Task: estimate the GGA-PBEsol result for the (001) surface of SiSn (P4322) (5.9 Å film, hydrogen-capped).
Answer: ionization potential 5.19 eV

Task: estimate the MVS result for a 2D form of TeSe₂ (C2/m) (2-layer).
Answer: ionization potential 5.44 eV

Task: estimate the optB88-vdW result for a neutral sulfur-site vacancy (VS) (site 3 of 5) in a sheet of Sn₂PtS₅Se (27-site supercell) (remark: doubtful).
Answer: ionization potential 5.64 eV

Q: What does r²SCAN give for the (112̄0) face of CsAcTe₂ (R3̄m) (9.7 Å thick film)?
A: The ionization potential is 4.41 eV.